Calculated properties

r²SCAN gives Sr2Hf7O16 in R-3 (at 600 K) an intragranular κ_lat along the a axis (grain size 100 nm) of 2.6 W/(m·K), a lattice thermal conductivity along the b axis within a single 100 nm grain of 2.6 W/(m·K) and a lattice thermal conductivity κL of an individual 100 nm crystallite along the c axis of 2.7 W/(m·K).